DFT results

Formula  Symmetry  Theory  Result
Al<sub>3</sub>Ga<sub>2</sub>As<sub>2</sub>P<sub>3</sub>  #8  PBE  density ρ 3.509 g cm⁻³; average nearest-neighbor distance ⟨d<sub>NN</sub>⟩ 2.402 Å; unit-cell parameter a 20.57 Å; b lattice parameter 3.961 Å; unit-cell edge length c 5.589 Å; β (conventional cell) 105.8 °
HgPd<sub>3</sub>  #194  LDA  density ρ 14.15 g cm⁻³; average nearest-neighbor distance ⟨d<sub>NN</sub>⟩ 2.746 Å; unit-cell parameter a 5.537 Å; unit-cell edge length c 4.595 Å; average bond length from Hg to its 12 closest atoms 2.789 Å